r2SCAN meta-GGA predicts that ZnGaNO [Pmc21] has a formation energy of -1.14 eV/atom.

DFT (PBEsol) predicts that Bi4MgSr2Zn [#119] has a formation energy of -0.55 eV/atom.

PET-OMAD-S (machine-learned potential) predicts that chalcopyrite CuGaTe2 [I-42d] has a formation energy of -0.22 eV/atom. As measured, CuGaTe2 (I-42d) has a formation enthalpy of -168.2 kJ/mol.

DFT-LDA gives Ga7N2P5 [#119] (remark: doubtful: it includes the strain energy of another functional's geometry) a formation energy of -0.35 eV/atom.

DFT (PBEsol) predicts that Al3GaInSb5 [#8] has a formation energy of -0.10 eV/atom.

r2SCAN meta-GGA gives RhRuZr4 [#123] a formation energy of -0.53 eV/atom.

r2SCAN meta-GGA gives LaSc5Zn4 [#123] a formation energy of -0.32 eV/atom.

DFT-LDA gives NaLiTeF6 [P312] a formation energy of -2.58 eV/atom.

AM05 gives B1 SSr (remark: doubtful: it includes the strain energy of another functional's geometry) a formation energy of -2.26 eV/atom. In the lab, it shows a formation enthalpy of -108 kcal/mol (298 K).

r2SCAN meta-GGA gives As4BaO16SrZr2 [#12] a formation energy of -2.41 eV/atom.

MACE-MPA-0 (machine-learned potential) gives AsHfPZr [#164] a formation energy of -1.26 eV/atom.

mBEEF gives LiO12Sr4Ta3 [#229] a formation energy of -3.16 eV/atom.

WC gives beta-OPb (remark: doubtful: it includes the strain energy of another functional's geometry) a formation energy of -1.11 eV/atom. Experimentally, OPb (Pbcm) has a formation enthalpy of -218 kJ/mol (298 K, yellow form).

DFT (PBEsol) predicts that AlAs8Bi2Ga5In4 [#5] has a formation energy of -0.17 eV/atom.

OFR2 gives Ta2Pt [I4/mmm] (remark: doubtful: it includes the strain energy of another functional's geometry) a formation energy of -0.43 eV/atom.

DFT (PBEsol) gives Nb5Te4 [#87] a formation energy of -0.42 eV/atom.